Simulation summary

[B3LYP-D4/C-PCM] second transition state in the aqueous cleavage of the Si-Si bond of SiH(SiH3)(OH)-SiH3 (a cluster model of silicon) by F⁻ with NH4⁺, 3 further explicit waters, etchant at 1 mol/L, its parts already together, associative path; at this point: Si-Si breaks: Si–Si distance to the leaving group = 2.993 Å, magnitude of the imaginary vibrational frequency = 122 1/cm
[B3LYP-D4/C-PCM] first transition structure for uncatalysed aqueous hydrolysis of the Si-Si bond of the silicon cluster model Si(OH)3-SiH(SiH3)2, 3 further explicit waters, in pure water, associative path; at this point: Si-O forms: Si–Si distance to the leaving group = 2.338 Å, magnitude of the imaginary vibrational frequency = 110 1/cm, interatomic distance r(Si-O) for the developing bond = 2.298 Å, angle of the bond being formed to the leaving-group bond = 82 °
[B3LYP-D4/C-PCM] first transition state in the aqueous oxidation of the Si-Si bond of SiH3-SiH3 (a cluster model of silicon) by HO2⁻, 6 further explicit waters, etchant at 1 mol/L, multistep oxidation; at this point: Si-O forms: Si–Si distance to the leaving group = 2.337 Å, magnitude of the imaginary vibrational frequency = 56 1/cm
[B3LYP-D4/C-PCM] intermediate in the aqueous cleavage of the Si-Si bond of Si(OH)3-SiH2CH3 (a cluster model of carbon-doped silicon) by HF, 3 further explicit waters, etchant at 1 mol/L, associative path; at this point: adduct: Si–Si distance to the leaving group = 2.351 Å, silicon–fluorine distance in the new bond = 1.787 Å, angle of the new bond relative to the bond to the leaving group = 87 °
[B3LYP-D4/C-PCM] the first transition state in the aqueous oxidation of the Si-Si bond of SiH2(SiH3)-SiH3 (a cluster model of silicon) by H2O2, 6 further explicit waters, etchant at 1 mol/L, multistep oxidation; at this point: Si-O forms: Si–Si distance to the leaving group = 2.352 Å, magnitude of the imaginary vibrational frequency = 53 1/cm
[B3LYP-D4/C-PCM] first transition state in the aqueous cleavage of the Si-Si bond of Si(OH)3-Si(SiH3)(GeH3)2 (a cluster model of SiGe) by F⁻, 3 further explicit waters, etchant at 1 mol/L, associative path; at this point: Si-F forms: Si–Si distance to the leaving group = 2.337 Å, magnitude of the imaginary vibrational frequency = 138 1/cm, interatomic distance r(Si-F) for the developing bond = 2.230 Å, angle of the bond being formed to the leaving-group bond = 80 °
[B3LYP-D4/C-PCM] first transition state in the aqueous oxidation of the Si-Si bond of SiHF-Si on an edge of a ten-atom cage cut from silicon and capped with H, as on a (100) face (a cluster model of silicon) by H2SO5, 3 further explicit waters, etchant at 1 mol/L, its parts already together, multistep oxidation; at this point: Si-O forms and H transfer: Si–Si distance to the leaving group = 2.354 Å, magnitude of the imaginary vibrational frequency = 114 1/cm, interatomic distance r(Si-O) for the developing bond = 1.836 Å, angle of the bond being formed to the leaving-group bond = 96 °
[B3LYP-D4/C-PCM] second transition state in the aqueous cleavage of the Si-Si bond of Si(SiH3)(OH)2-SiH3 (a cluster model of silicon) by OH⁻, 2 further explicit waters, etchant at 1 mol/L, associative path; at this point: Si-Si breaks: Si–Si distance to the leaving group = 2.988 Å, magnitude of the imaginary vibrational frequency = 116 1/cm